First-principles data

freestanding ZrO2 membrane with (-111) faces and 6 cation layers, derived from the monoclinic P21/c polymorph, bare surfaces, 1 Sn at Zr sites per 44 Å² cell, dopants in the cation layer just below the surface by r2SCAN on r2SCAN+rVV10 geometries (remark: not checked against measurements) -> solution energy (taking up rutile SnO2 and giving off monoclinic ZrO2) 0.501 eV per Sn, change in vacuum-level discontinuity on dopant incorporation (surface near the dopants minus remote surface) -0.01 eV